Computed values

formula & space group & functional & V/N [A^3/atom] \\
\hline
Nb2VC3 & Immm & DFT (PBE) & 10.7 \\
Pb4Te3Se & Pm-3m & DFT (PBEsol) & 32.2 \\